Calculated properties

DFT-r2SCAN gives MgAgAu6 (P-6m2, hexagonal) a small-sphere absorption in water over the 400–700 nm range of 30 μm²/μm³ and a small-sphere absorption in water over the 700–1350 nm range of 1.8 μm²/μm³. DFT-r2SCAN gives Sc4InSnN2 (P-6m2, hexagonal) a small-sphere absorption in water over the 400–700 nm range of 20 μm²/μm³ and a small-sphere absorption in water over the 700–1350 nm range of 4.7 μm²/μm³. DFT-r2SCAN gives NbZn13 (C2/m) a small-sphere absorption in water over the 400–700 nm range of 9.2 μm²/μm³ and a small-sphere absorption in water over the 700–1350 nm range of 3.2 μm²/μm³. r2SCAN+rVV10 predicts that La4Ir2Te (R-3m, rhombohedral) has a small-sphere absorption in water over the 400–700 nm range of 14 μm²/μm³ and a small-sphere absorption in water over the 700–1350 nm range of 6.5 μm²/μm³.